Computed values

formula & symmetry & case & method & average surface stress (fxx + fyy)/2 (positive in tension) [N/m] \\
\hline
AgTe3 & Im-3m & (211) surface, ending in half a plane of Te over AgTe & r2SCAN+rVV10 & 0.5 \\